rhombohedral K<sub>2</sub>As (R-3m, no. 166) was studied in r2SCAN+rVV10, where its magnetic moment equals 0.00 Bohr magnetons per atom. Within r2SCAN+rVV10, triclinic AuCsCl<sub>3</sub> (P-1, no. 2) is found to have a magnetic moment of 0.00 Bohr magnetons per atom.